{"compound": "IrSi2", "space_group": "Cmce, orthorhombic", "method": "r²SCAN", "mean Bader basin volume (Ir) [Å³]": 21.6, "mean Bader basin volume (Si) [Å³]": 11.2}
{"compound": "LaMgSiH", "space_group": "P4/nmm", "method": "r²SCAN", "plasma frequency [eV]": 0.68, "rms Fermi velocity [×10⁵ m/s]": 3.57, "resistivity times mean free path [×10⁻¹⁶ Ω m²]": 399, "lowest plasma frequency [eV]": 0.65, "highest plasma frequency [eV]": 0.70, "resistivity times mean free path along best axis [×10⁻¹⁶ Ω m²]": 369}
{"compound": "PbNbP2O8", "space_group": "C2/m, monoclinic", "method": "HSE", "computed least direct gap [eV]": 2.32}
{"compound": "PtLaGeSi2", "space_group": "I4mm, tetragonal", "method": "r²SCAN", "formation energy [eV/atom]": -0.8}
{"compound": "Rh2Pt5Cu2", "space_group": "C2/m", "method": "r²SCAN", "states at the Fermi level [per eV per atom]": 1.17}
{"compound": "ZnAg10Mg6", "space_group": "P-31m, trigonal", "method": "r²SCAN", "field gradient Vzz (Mg) [×10²¹ V/m²]": 0.60, "field gradient's asymmetry (Mg)": 0.02, "quadrupole coupling size (Mg) [MHz]": 2.88, "highest NQR line (Mg) [MHz]": 0.864, "field gradient Vzz (Zn) [×10²¹ V/m²]": 3.06, "field gradient's asymmetry (Zn)": 0.00}
{"compound": "CoMgY2O6", "space_group": "P21/c, monoclinic", "method": "r²SCAN+U", "electron density of states mass [m_e]": 4.3, "effective density of conduction states at 300 K [per cm³]": 2.2e+20, "distance to the next conduction band of its spin [eV]": 0.07, "hole mass [m_e]": 7.2, "hole density of states mass [m_e]": 7.8, "effective density of valence states at 300 K [per cm³]": 5.4e+20}
{"compound": "Sn3TeS8", "space_group": "R-3m, rhombohedral", "method": "r²SCAN+rVV10 shifted to the HSE06 gap", "refractive index at long wavelengths": 3.00, "electronic permittivity": 9.01, "refractive index at 589 nm": 3.34, "birefringence at long wavelengths": 0.338, "birefringence at 589 nm": 0.356, "onset of direct absorption at 1 per μm [eV]": 1.89}
{"compound": "SnZn4Au5", "space_group": "P4/mmm, tetragonal", "method": "r²SCAN", "computed band gap [eV]": 0.0}
{"compound": "IrHfInO6", "space_group": "P42nm, tetragonal", "method": "HSE", "computed least direct gap [eV]": 1.86}
{"compound": "SrCeInCl6", "space_group": "P-31c", "method": "r²SCAN+U", "mean Bader charge (Sr) [e]": 1.64, "mean Bader charge (Ce) [e]": 2.10, "mean Bader charge (In) [e]": 0.85, "mean Bader charge (Cl) [e]": -0.76}
{"compound": "C10H8CdN6Se2", "space_group": "P21/c, monoclinic", "method": "r²SCAN+rVV10 shifted to the HSE06 gap", "onset of direct absorption at 1 per μm [eV]": 3.89, "computed onset above band gap [eV]": 0.29, "onset of direct absorption at 10 per μm [eV]": 4.67, "direct absorption at 589 nm [per μm]": 0.00, "efficiency of an ideal solar cell 0.5 μm thick by direct absorption [%]": 0.2}